Calculated properties

CuSeS in P2/m by r2SCAN meta-GGA → formation energy -0.1 eV/atom
K2Ga2Sn in I4/mmm, No. 139 by r2SCAN meta-GGA → formation energy -0.2 eV/atom
Sc5Ir6Zn in Immm, No. 71 by r2SCAN meta-GGA → formation energy -1.0 eV/atom
Hf2NiSi3 in Fmmm, No. 69 by r2SCAN meta-GGA → formation energy -0.7 eV/atom
SrCu3Ge2 in C2/m by r2SCAN meta-GGA → formation energy -0.3 eV/atom
Lu4Rh7Ge6 in Im-3m by r2SCAN meta-GGA → formation energy -1.0 eV/atom
LaRh4Se8 in R-3m by r2SCAN meta-GGA → formation energy -0.8 eV/atom
Ag3FePd3O8 in C2/m by r2SCAN+U → formation energy -0.6 eV/atom
Ta2NbV in P4/mmm by r2SCAN meta-GGA → formation energy 0.0 eV/atom
Ba2Sr4Bi3F2 in I4/mmm, No. 139 by r2SCAN+rVV10 → formation energy -1.9 eV/atom
La2Pt6BSb in Cm, No. 8 by r2SCAN meta-GGA → formation energy -0.9 eV/atom
Ba2InBiO in P21/m by r2SCAN+rVV10 → formation energy -1.6 eV/atom
ordered PbBr1.5Cl0.5 in P3m1, No. 156 by r2SCAN+rVV10 → formation energy -1.1 eV/atom
gallium arsenide (GaAs) in P42/mnm, No. 136 by r2SCAN+rVV10 → formation energy -0.3 eV/atom; vs observed: GaAs (F-43m): formation enthalpy = -71 kJ/mol
ordered Sr0.5Ca0.5Cu2 in Immm, No. 71 by r2SCAN meta-GGA → formation energy 0.0 eV/atom
SrEuSi2N4 in I-4, No. 82 by r2SCAN meta-GGA → formation energy -1.3 eV/atom
Cu4Au3Zn in Immm, No. 71 by r2SCAN meta-GGA → formation energy -0.1 eV/atom
VRhIr4 in Cmmm, No. 65 by r2SCAN meta-GGA → formation energy -0.3 eV/atom
Pd5ZnP in P4/mmm, No. 123 by r2SCAN meta-GGA → formation energy -0.5 eV/atom
Gd4MgRh in F-43m, No. 216 by r2SCAN meta-GGA → formation energy -0.4 eV/atom
Tl2BaPaF8 in I-4m2, No. 119 by r2SCAN meta-GGA → formation energy -3.4 eV/atom
La3Y2Sb3 in P63/mcm, No. 193 by r2SCAN+rVV10 → formation energy -1.1 eV/atom
pseudo-hollandite RbCr5Se8 by r2SCAN meta-GGA → formation energy -1.0 eV/atom
Mn2Pd3Cu in Pmmm by r2SCAN meta-GGA → formation energy -0.4 eV/atom